Simulation summary

LAK on r2SCAN geometries predicts that an O atom (bonded to 1 In, 2 Ga and 1 Zn; 3.19 Å from the defect) at an O vacancy holding one H (charge -1; as H on metal; the missing O was bonded to 1 In, 1 Ga and 1 Zn; nearest metals In at 1.5 Å, Ga at 1.6 Å, Ga at 2.6 Å, Ga at 3.5 Å and Ga at 3.6 Å) in amorphous InGaZnO₄ (remark: such values missed their lab check; a learned potential made the glass; the structure isn't a minimum in HSE06; metals trap two of the electrons, and in HSE06 such forms are almost never as stable as charge +1) has a quadrupole coupling C_Q of ¹⁷O of -1.89 MHz.